Calculated properties

HSE06 predicts that Zr2AgAl (P4/mmm) has a cell volume per atom of 19.4 A^3/atom.